Calculated properties

| compound | symmetry | system | functional | density of states within about 0.4 eV of the Fermi level [states/eV per atom] |
|---|---|---|---|---|
| monoclinic BaSbAs | P21/m, no. 11 | Ba-site Sr (SrBa), 1 out of 8 | GGA-PBEsol | 0.320 |
| tetragonal Ag2CuSn | P4/mmm, no. 123 | neutral Cu-on-Sn antisite defect (CuSn), 32 atoms per supercell | r2SCAN+SOC | 0.275 |